Simulation summary

r2SCAN gives a F–H defect pair (F_O–H_i) in cubic Sc2O3 (defect charge of 0) (remark: such values missed their lab check) an initial-state O 1s core-level binding energy shift relative to the pristine crystal for an atom 4.2 Å from the defect center (higher value of 2 inequivalent site types at that distance) of 0.13 eV, a mean initial-state O 1s binding energy shift of 2 atoms at 5.1 Å from the defect centre, relative to the pristine crystal of 0.20 eV and an initial-state shift in O 1s core-electron binding energy (ΔCEBE) from its perfect-crystal value, for a single atom 5.6 Å from the defect center of 0.16 eV.

r2SCAN gives a Mg-for-Zn substitution in InGaZnO4 (indium gallium zinc oxide) (P2/m, #10) (0 charge state, Ga and Zn arranged in ordered rows) (remark: such values missed their lab check) a mean initial-state O 1s binding energy shift of 4 atoms at 2.0 Å from the defect centre, relative to the pristine crystal of -0.26 eV and an initial-state shift in O 1s core-electron binding energy (ΔCEBE) from its perfect-crystal value, for a single atom 2.2 Å from the defect center of 0.07 eV.

r2SCAN gives a Cl–Ge defect pair (Cl_O–Ge_Al) in alpha-Al2O3 (R-3c, #167) (defect charge of 0) (remark: such values missed their lab check) an initial-state ΔEB(O 1s), defective minus perfect crystal, for a single atom 2.2 Å from the defect centre (lower signed value of 2 site types there) of -0.67 eV, an initial-state O 1s core-level binding energy shift relative to the pristine crystal for an atom 2.2 Å from the defect center (higher value of 2 inequivalent site types at that distance) of -0.36 eV, an initial-state ΔEB(O 1s), defective minus perfect crystal, for a single atom 2.3 Å from the defect centre (lower signed value of 2 site types there) of -0.46 eV, an initial-state O 1s core-level binding energy shift relative to the pristine crystal for an atom 2.3 Å from the defect center (higher value of 2 inequivalent site types at that distance) of -0.37 eV, an initial-state shift in O 1s core-electron binding energy (ΔCEBE) from its perfect-crystal value, for a single atom 2.8 Å from the defect center of 0.05 eV and an initial-state shift in O 1s core-electron binding energy (ΔCEBE) from its perfect-crystal value, for a single atom 3.0 Å from the defect center of -0.26 eV.

r2SCAN gives Mg on Ge's site in alpha-quartz GeO2 (P3121) (charge -2) (remark: such values missed their lab check) a mean initial-state O 1s binding energy shift of 2 atoms at 3.7 Å from the defect centre, relative to the pristine crystal of -1.29 eV and an initial-state shift in O 1s core-electron binding energy (ΔCEBE) from its perfect-crystal value, for a single atom 4.1 Å from the defect center of -0.94 eV.

r2SCAN gives an Al–Al defect pair (Al_Hf–Al_Hf) in m-HfO2 (defect charge of -2) (remark: such values missed their lab check) an initial-state shift in O 1s core-electron binding energy (ΔCEBE) from its perfect-crystal value, for a single atom 3.0 Å from the defect center of -0.63 eV, an initial-state shift in O 1s core-electron binding energy (ΔCEBE) from its perfect-crystal value, for a single atom 3.4 Å from the defect center of -1.18 eV, an initial-state ΔEB(O 1s), defective minus perfect crystal, for a single atom 3.8 Å from the defect centre (lower signed value of 2 site types there) of -0.70 eV, a mean O 1s BE shift vs. defect-free bulk in the initial-state approximation (2 atoms 3.8 Å from the defect centre, higher-valued of 2 groups at this distance) of -0.54 eV and an initial-state shift in O 1s core-electron binding energy (ΔCEBE) from its perfect-crystal value, for a single atom 4.4 Å from the defect center of -0.95 eV.

r2SCAN predicts that a native O interstitial in quartz (SiO2) (P3221, #154) (defect charge of 0) (remark: such values missed their lab check) has an initial-state O 1s core-level binding energy shift relative to the pristine crystal for an atom 3.8 Å from the defect center (higher value of 2 inequivalent site types at that distance) of 0.12 eV.

r2SCAN predicts that a Sb-for-Hf substitution in HfSiO4 (I41/amd, #141) (defect charge of -1) (remark: such values missed their lab check) has a mean initial-state O 1s binding energy shift of 4 atoms at 2.2 Å from the defect centre, relative to the pristine crystal of -0.59 eV and a mean initial-state O 1s binding energy shift of 4 atoms at 2.4 Å from the defect centre, relative to the pristine crystal of -0.55 eV.

r2SCAN gives a C–C defect pair (C_O–C_O) in HfZrO4 (hafnium zirconium oxide) (Pc, #7) (orthorhombic (polar), alternately stacked (001) planes of Hf and Zr, defect charge -2, first site: O–Hf 2.12–2.24 Å (×2) and O–Zr 2.15–2.26 Å (×2), second site: O–Zr 2.03–2.16 Å (×2) and O–Hf 2.13 Å (×1)) (remark: such values missed their lab check) an initial-state ΔEB(O 1s), defective minus perfect crystal, for a single atom 2.6 Å from the defect centre (lower signed value of 2 site types there) of -0.65 eV, an initial-state O 1s core-level binding energy shift relative to the pristine crystal for an atom 2.6 Å from the defect center (higher value of 2 inequivalent site types at that distance) of -0.47 eV, an initial-state shift in O 1s core-electron binding energy (ΔCEBE) from its perfect-crystal value, for a single atom 3.0 Å from the defect center of -0.31 eV, an initial-state shift in O 1s core-electron binding energy (ΔCEBE) from its perfect-crystal value, for a single atom 3.1 Å from the defect center of -0.18 eV, a mean initial-state O 1s binding energy shift of 2 atoms at 3.2 Å from the defect centre, relative to the pristine crystal of -0.24 eV and an initial-state shift in O 1s core-electron binding energy (ΔCEBE) from its perfect-crystal value, for a single atom 3.3 Å from the defect center of -0.25 eV.

r2SCAN gives a Si–vacancy defect pair (Si_Zn–Vac_Zn) in zincite (ZnO) (defect charge of 0) (remark: such values missed their lab check) an initial-state shift in O 1s core-electron binding energy (ΔCEBE) from its perfect-crystal value, for a single atom 1.1 Å from the defect center of 0.21 eV, a mean initial-state O 1s binding energy shift of 2 atoms at 2.3 Å from the defect centre, relative to the pristine crystal of 0.98 eV, an initial-state shift in O 1s core-electron binding energy (ΔCEBE) from its perfect-crystal value, for a single atom 2.7 Å from the defect center of -1.16 eV, an initial-state shift in O 1s core-electron binding energy (ΔCEBE) from its perfect-crystal value, for a single atom 2.8 Å from the defect center of -1.11 eV, an initial-state shift in O 1s core-electron binding energy (ΔCEBE) from its perfect-crystal value, for a single atom 3.2 Å from the defect center of 0.99 eV and an initial-state shift in O 1s core-electron binding energy (ΔCEBE) from its perfect-crystal value, for a single atom 3.6 Å from the defect center of -1.29 eV.

r2SCAN gives F on O's site in cubic Y2O3 (Ia-3) (charge -1) (remark: such values missed their lab check) an initial-state shift in O 1s core-electron binding energy (ΔCEBE) from its perfect-crystal value, for a single atom 4.0 Å from the defect center of -0.32 eV and an initial-state shift in O 1s core-electron binding energy (ΔCEBE) from its perfect-crystal value, for a single atom 4.1 Å from the defect center of -0.21 eV.

r2SCAN gives a S–Ga defect pair (S_O–Ga_i) in beta-Ga2O3 (defect charge +1, 6-fold Ga site (Ga–O 1.94–2.08 Å) and 3-fold O site (O–Ga 1.84–1.94 Å)) (remark: such values missed their lab check) an initial-state O 1s core-level binding energy shift relative to the pristine crystal, averaged over 2 atoms at 2.0 Å from the defect center (lower value of 2 inequivalent site types at that distance) of 0.07 eV, an initial-state O 1s core-level binding energy shift relative to the pristine crystal for an atom 2.0 Å from the defect center (higher value of 2 inequivalent site types at that distance) of 0.43 eV, a mean initial-state O 1s binding energy shift of 2 atoms at 2.8 Å from the defect centre, relative to the pristine crystal of 0.33 eV, an initial-state shift in O 1s core-electron binding energy (ΔCEBE) from its perfect-crystal value, for a single atom 2.9 Å from the defect center of 0.06 eV, an initial-state shift in O 1s core-electron binding energy (ΔCEBE) from its perfect-crystal value, for a single atom 3.1 Å from the defect center of 0.51 eV and an initial-state shift in O 1s core-electron binding energy (ΔCEBE) from its perfect-crystal value, for a single atom 4.1 Å from the defect center of 1.18 eV.

r2SCAN predicts that a La-for-Zr substitution in monoclinic ZrO2 (defect charge of -1) (remark: such values missed their lab check) has an initial-state shift in O 1s core-electron binding energy (ΔCEBE) from its perfect-crystal value, for a single atom 4.6 Å from the defect center of -0.38 eV.

r2SCAN predicts that an Al–Sb defect pair (Al_Sn–Sb_Sn) in rutile SnO2 (defect charge of 0) (remark: such values missed their lab check) has a mean initial-state O 1s binding energy shift of 2 atoms at 1.2 Å from the defect centre, relative to the pristine crystal of 0.06 eV, a mean initial-state O 1s binding energy shift of 2 atoms at 2.5 Å from the defect centre, relative to the pristine crystal of -0.44 eV, a mean initial-state O 1s binding energy shift of 2 atoms at 2.6 Å from the defect centre, relative to the pristine crystal of 0.46 eV, a mean initial-state O 1s binding energy shift of 2 atoms at 3.3 Å from the defect centre, relative to the pristine crystal of -0.52 eV, a mean initial-state O 1s binding energy shift of 2 atoms at 3.4 Å from the defect centre, relative to the pristine crystal of 0.42 eV and a mean initial-state O 1s binding energy shift of 2 atoms at 4.0 Å from the defect centre, relative to the pristine crystal of 0.02 eV.

r2SCAN predicts that a Ca-for-In substitution in bixbyite In2O3 (Ia-3, #206) (charge q = -1, host site In (CN 6, d(In–O) = 2.18 Å)) (remark: such values missed their lab check) has a mean initial-state O 1s binding energy shift of 6 atoms at 2.3 Å from the defect centre, relative to the pristine crystal of -0.80 eV.